DFT results

SnS2 (I-42d) by r2SCAN meta-GGA (remark: doubtful: it includes the strain energy of another functional's geometry) => relative total energy (Fd-3m phase taken as zero) 76.37 meV atom⁻¹
GeO2 (No. 225) by DFT-LDA (remark: doubtful: it includes the strain energy of another functional's geometry) => relative total energy (Fd-3m phase taken as zero) 292.5 meV atom⁻¹
rutile MoO2 by SCAN (remark: doubtful: it includes the strain energy of another functional's geometry) => relative total energy (Fd-3m phase taken as zero) -389.5 meV atom⁻¹
willemite-II Si3N4 (I-43d) by DFT (PBE) (remark: doubtful: it includes the strain energy of another functional's geometry) => relative total energy (Fd-3m phase taken as zero) -38.33 meV atom⁻¹
Ag2Mg (No. 194) by r2SCAN meta-GGA (remark: doubtful: it includes the strain energy of another functional's geometry) => relative total energy (Fd-3m phase taken as zero) -4.41 meV atom⁻¹
Ga2MgO4 (No. 160) by DFT-LDA (remark: doubtful: it includes the strain energy of another functional's geometry) => relative total energy (Fd-3m phase taken as zero) 14.02 meV atom⁻¹